At the r2SCAN+SOC level, the (11-20) surface of HfTi3C2N2 (R3m) (7.7 Å film) shows a DOS within ~0.2 eV of E_F of 0.329 states/eV per atom.

According to r2SCAN, a slab model of the (001) surface of Nb1 Ni3 (about 14 Å thick, with Sn for the outermost Nb) has a DOS within ~0.2 eV of E_F of 0.707 states/eV per atom.

According to r2SCAN+D3(BJ), the (010) surface of Pd4Au3Sn2 (C2/m) (8.3 Å film) (remark: doubtful) has a DOS within ~0.2 eV of E_F of 0.361 states/eV per atom.

According to r2SCAN, a slab model of the (100) surface of In1 Mg1 Pt1 (about 14 Å thick, with Sn for the outermost In) has a DOS within ~0.2 eV of E_F of 0.371 states/eV per atom.

According to mBEEF, the (110) surface of WMo2Co2 (I4mm) (8.8 Å film) has a DOS within ~0.2 eV of E_F of 0.742 states/eV per atom, a spin polarisation near the Fermi level of -14.70 % and a largest on-site spin moment of 1.142 μ_B.

According to r2SCAN, the Hf2 Ir1(0 0 1) surface (I4/mmm, No. 139) (10.4 Å film) has a DOS within ~0.2 eV of E_F of 0.815 states/eV per atom.

At the BEEF-vdW level, Ti5C4O (Immm) shows a DOS within ~0.2 eV of E_F of 0.275 states/eV per atom.

According to PBEsol, the Cu1 Hf1 Sc1(1 1 0) surface (I4mm, No. 107) (4.4 Å film) has a DOS within ~0.2 eV of E_F of 1.053 states/eV per atom.